We ran r²SCAN+rVV10 on HO₂ on α-cristobalite SiO₂(101) with 4.9 single silanols per nm² (undissociated, 0.61 molecules/nm²) and found that its d_min(H···O) of O-H···O hydrogen bonds, adsorbate H to acceptor is 1.61 Å, its largest change in O–H bond distance upon adsorption is 0.033 Å and its largest change in O–O bond distance upon adsorption is -0.008 Å.